a (1 0 0)-oriented monoclinic Zr₂CoNi surface (P2₁/m) (slab thickness = 9.8 Å) was studied in LDA (remark: doubtful: it includes the strain energy of another functional's geometry), where its specific surface energy equals 1.83 J/m2.